DFT results

rev-vdW-DF2//r2SCAN+rVV10 run on SOCl2 adsorbed on Cl-terminated Si(100)-(2×1) with one Cl per dimer atom, coverage 0.85 per nm², reacted: split into SCl2 (unbound) and O (on Si), 1 S-O bond opened (remark: not checked against measurements; other products may be lower) finished: reactive adsorption energy from the gas (negative if exothermic) = -2.28 eV
r2SCAN+rVV10 run on acetic acid adsorbed on α-cristobalite SiO2(101) with 2.4 OSiMe3 and 2.4 OH per nm², coverage 0.61 per nm², reacted: C3H7O2 (with CH3 from the surface, on Si) (remark: not checked against measurements; one of several forms of this termination; other products may be lower) finished: reactive adsorption energy from the gas (negative if exothermic) = -1.23 eV